Computed values

A Ga atom (bonded to 5 O at 1.87 to 2.32 Å) in amorphous oxide of Ga and Zn in the atomic ratio 1:1 (defect-free, quenched sample 5) was studied in r²SCAN (remark: such values missed their lab check; a learned potential made the glass), where its gallium-71 quadrupolar coupling C_Q equals 12.6 MHz and its EFG asymmetry parameter η equals 0.62.
Within HSE06 on r²SCAN geometries, a Ga atom (bonded to 5 O; to 4 O without the defect; 2.58 Å from the defect) at interstitial H (charge -1; as a hydroxyl; nearest metals Ga at 2.5 Å, Ga at 2.5 Å, Ga at 2.6 Å, Ga at 2.6 Å and Ga at 2.9 Å) in amorphous In-Ga oxide (In:Ga = 1:5) (remark: such values missed their lab check; a learned potential made the glass; metals trap two of the electrons, and in HSE06 such forms are almost never as stable as charge +1; includes a lasting rearrangement of the glass) is found to have a gallium-71 quadrupolar coupling C_Q of -17.0 MHz.
A Ga atom (bonded to 4 O at 1.81 to 1.90 Å) (the higher in coupling of 2 such) in amorphous oxide of Ga and Zn in the atomic ratio 2:1 (defect-free, quenched sample 4) was studied in HSE06 on r²SCAN geometries (remark: such values missed their lab check; a learned potential made the glass), where its gallium-71 quadrupolar coupling C_Q equals -12.9 MHz.
Within LAK on r²SCAN geometries, a Ga atom (bonded to 4 O; 2.32 Å from the defect) at interstitial H (charge +1; as a hydroxyl; nearest metals Ga at 2.3 Å, Zn at 2.4 Å, Zn at 2.8 Å, Ga at 3.0 Å and Ga at 3.3 Å) in amorphous oxide of Ga and Zn in the atomic ratio 5:1 (remark: such values missed their lab check; a learned potential made the glass) is found to have a gallium-71 quadrupolar coupling C_Q of 26.8 MHz.